First-principles data

YPdNiIn (F-43m), (110) surface, 9.3 Å film by optB86b-vdW (remark: doubtful: it includes the strain energy of another functional's geometry) -> surface energy 1.27 J/m²
(100) SrTiN<sub>2</sub> surface (P4/nmm), 9.6 Å thick by DFT (PBEsol) -> surface energy 1.34 J/m²
(110) Ca<sub>3</sub>Mg<sub>2</sub>Ag surface (P4/mmm), 7.9 Å thick by DFT (PBEsol) -> surface energy 0.66 J/m²
(110) rutile TiO<sub>2</sub> surface (P4<sub>2</sub>/mnm), 6.5 Å thick by MACE-MPA-0 (machine-learned potential) -> surface energy 0.23 J/m²; vs observed: TiO2 (rutile, P42/mnm): mean surface energy 2.2 J/m² (surface enthalpy)
(10-10) TiCoAl surface (P-62m), 13.9 Å thick by DFT (PBEsol) -> surface energy 2.37 J/m²
(110) full-Heusler TiCo<sub>2</sub>Si surface, 4.0 Å thick by DFT (PBEsol) -> surface energy 2.09 J/m²
(001) Ba<sub>3</sub>AuAg<sub>3</sub> surface (C2/m), 15.9 Å thick by r²SCAN+SOC (remark: doubtful: it includes the strain energy of another functional's geometry) -> surface energy 0.48 J/m²
HfZrCN (I-4m2), (100) surface, 6.9 Å film by DFT (PBEsol) -> surface energy 1.75 J/m²
(100) TaW<sub>5</sub> surface (C2/m), 4.8 Å thick by DFT (PBEsol) -> surface energy 4.55 J/m²
(010) Ti<sub>4</sub>TaMn surface (C2/m), 4.4 Å thick by DFT (PBEsol) -> surface energy 2.14 J/m²
(110) La<sub>2</sub>IrPd surface (Fm-3m), 10.1 Å thick by DFT-LDA (remark: doubtful: it includes the strain energy of another functional's geometry) -> surface energy 0.91 J/m²
NiCuAl2 (Fm-3m), (110) surface, 10.3 Å film by vdW-DF2 (remark: doubtful: it includes the strain energy of another functional's geometry) -> surface energy 0.74 J/m²
Ir5Pt (Cmmm), (010) surface, 17.3 Å film by PET-OMat-S (machine-learned potential) -> surface energy 2.96 J/m²
(010) monoclinic ScOF surface (P2<sub>1</sub>/c), 5.1 Å thick by r2SCAN meta-GGA -> surface energy 2.20 J/m²
(11-20) Au surface, 10.3 Å thick by r2SCAN meta-GGA -> surface energy 1.10 J/m²; vs observed: Au (Fm-3m): mean surface energy 1.4 J/m² (solid-vapor)
(010) Ba<sub>2</sub>Zn<sub>2</sub>Al surface (C2/m), 7.4 Å thick by r²SCAN+SOC (remark: doubtful: it includes the strain energy of another functional's geometry) -> surface energy 0.50 J/m²